dried non-crystalline SiO2 with strained, surface-exposed Si and free OH at an areal density of 1.4 nm⁻², surface Si atom (bonded to 4 O, and to O of the adsorbate; 1.5 Å below the adsorbate-free surface's top heavy atom) beside intact adsorbed benzaldehyde, surface coverage 0.69 nm⁻² by PBEsol ΔSCF on r2SCAN+rVV10 geometries (remark: its lab check passed, but had no case like this; one small patch, and a learned potential made the glass; the surface is metastable, as it has a lower form; at best metastable, as a reacted form is lower) -> silicon 2p3/2 ionisation energy referred to the adsorbate-free surface's vacuum level after calibration against a single measured line 109.08 eV, XPS chemical shift of Si 2p3/2 from the substrate component 0.51 eV
bare Si(100), with buckled dimers (p(2×2)), surface Si atom (bonded to 3 Si, and to O of the adsorbate; 0.3 Å below the adsorbate-free surface's top heavy atom) beside reacted WOCl4 (split into Cl2OW (on Si) and 2 × Cl (on Si)), coverage 0.85 per nm² by r2SCAN ΔSCF on r2SCAN+rVV10 geometries (remark: its lab check passed, but had no case like this; other products may be lower) -> silicon 2p3/2 ionisation energy referred to the adsorbate-free surface's vacuum level after calibration against a single measured line 105.50 eV, XPS chemical shift of Si 2p3/2 from the substrate component 1.25 eV, Si 2p3/2 CLS in the initial-state approximation, relative to the substrate peak 1.03 eV, core-hole screening contribution to the Si 2p3/2 BE shift relative to the substrate signal 0.22 eV
(111)-oriented CoSi2 with a bare surface ending in the atomic planes Si, Co, Si, surface Si atom (bonded to 3 Co and Si, and to F of the adsorbate; level with the adsorbate-free surface's top heavy atom) beside reacted MoF6 (split into F4Mo (on Co and Si) and 2 × F (on Si)), surface coverage 0.91 nm⁻² by RPBE ΔSCF on r2SCAN+rVV10 geometries (remark: its lab check passed, but had no case like this; other products may be lower) -> binding energy Eb of the silicon 2p3/2 level with respect to the Fermi energy after calibration to one experimental line 100.01 eV, XPS chemical shift of Si 2p3/2 from the substrate component 0.52 eV
pristine NiSi(010) in the Pnma setting with b as the smallest lattice parameter, surface Si atom (bonded to 4 Ni and Si, and to O of the adsorbate; 0.2 Å above the adsorbate-free surface's top heavy atom) beside intact adsorbed N2O, surface coverage 0.89 nm⁻² by r2SCAN ΔSCF on r2SCAN+rVV10 geometries (remark: its lab check passed, but had no case like this; the thin slab distorts; the surface is metastable, as it has a lower form; at best metastable, as a reacted form is lower; a bond of the surface opens) -> binding energy Eb of the silicon 2p3/2 level with respect to the Fermi energy after calibration to one experimental line 99.78 eV, XPS chemical shift of Si 2p3/2 from the substrate component 0.21 eV, Si 2p3/2 CLS in the initial-state approximation, relative to the substrate peak 0.11 eV, core-hole screening contribution to the Si 2p3/2 BE shift relative to the substrate signal 0.10 eV